Computed values

Q: What does LDA give for AuInTe2 in P1?
A: The volume is 28 Å³/atom.